Computed values

When the reaction Ti(CH3CH(CH3)O)4(NH3)* → Ti(CH3CH(CH3)O)4(NH2)* + H* on N/Ti-terminated TiN(100) is calculated with harmonic transition-state theory on rev-vdW-DF2 (remark: this method missed its lab check on barriers; the barrier may be too low, as DFT didn't follow the whole path), the log10 of the forward rate constant in s⁻¹ (200 °C) is -10.5, the log10 of the forward rate constant in s⁻¹ (300 °C) is -6.3, the log10 of the forward rate constant in s⁻¹ (400 °C) is -3.4 and the log10 of the backward rate constant in s⁻¹ (300 °C, per site at unit coverages) is -8.0.